[r²SCAN+rVV10] CsAuO [I4/mmm, #139]: number of electrons in occupied 5p states per Cs atom = 5.9, DOS-weighted average of E − E_VBM over occupied Cs 5p states = -8.28 eV, number of electrons in occupied 5d states per Au atom = 9.4, DOS-weighted average of E − E_VBM over occupied Au 5d states = -3.13 eV, number of electrons in occupied 2p states per O atom = 5.1, DOS-weighted average of E − E_VBM over occupied O 2p states = -3.03 eV
[r²SCAN shifted to the HSE06 gap] Na₃Sc₂RhO₆ [C2/m, #12]: photon energy at which the direct absorption coefficient reaches 1 μm⁻¹ = 4.14 eV, calculated absorption threshold measured from the band-gap energy = 0.16 eV, photon energy at which the direct absorption coefficient reaches 10 μm⁻¹ = 4.23 eV, absorption coefficient at 589 nm from direct transitions = 0.00 per μm, limiting efficiency of a 0.5-micrometre-thick solar cell based on the direct absorption spectrum = 0.0 %